Calculated properties

Hf2Co4AgAu (space group I4/mmm); LDA (remark: doubtful: it includes the strain energy of another functional's geometry); E_mix (ref. HfCo2Au and HfCo2Ag, both P4/mmm) -1.428 meV atom⁻¹